When GaAlO₃ (space group R-3, #148) (R-3 configuration, 38% heteroatomic pairs) is calculated with SevenNet-0 (machine-learned potential), the energy relative to the R32 order with 75% unlike pairs is -3.501 meV/atom.